Calculations on the (11-20) surface plane of bismuth monophosphide [R3m] (t_film = 10.2 Å) with PW91 yield an IP of 4.5 eV.

Calculations on an isolated sheet of WSSe [Pm] (3 monolayers) with PBE (remark: doubtful) yield an IP of 4.2 eV.

Calculations on the (100) surface of MnSeO3 [Pnma] (9.0 Å film) with LDA (remark: not the ground state) yield an IP of 5.5 eV.

With rSCAN, we obtain for the (001) surface plane of baddeleyite (zirconium oxide) (t_film = 5.3 Å) an IP of 7.4 eV.

With PBEsol, we obtain for the (100) surface plane of Zn5S2Se2Te [Imm2] (t_film = 4.0 Å) an IP of 5.2 eV.

With HSE06@PBE, we obtain for the (010) surface plane of cotunnite (lead dichloride) [Pnma] (t_film = 9.0 Å) an IP of 7.8 eV.

Calculations on the (110) surface plane of zinc-blende aluminium arsenide (t_film = 16.2 Å) with PBEsol+D3(BJ) yield an IP of 5.3 eV. Experimentally, AlAs (F-43m) has an ionisation energy of 6 eV.

With PBEsol, we obtain for a sheet of Sn2ZrPtS8 an IP of 6.5 eV.

With r²SCAN, we obtain for the (001) surface plane of rock-salt rubidium fluoride (t_film = 23.0 Å) an IP of 6.1 eV.

Calculations on an isolated sheet of PbSnO2 [P2_1/m] (1-layer-thick film) with r2SCAN+rVV10 yield an IP of 4.9 eV.

With PBE, we obtain for the (010) surface plane of ordered Cd0.5Zn0.5O [Pmc2_1] (t_film = 6.1 Å) an IP of 5.8 eV.

Calculations on an isolated sheet of ZrPtS2Se2 [Pm] (1-layer-thick film) with rev-vdW-DF2 (remark: doubtful) yield an IP of 6.0 eV.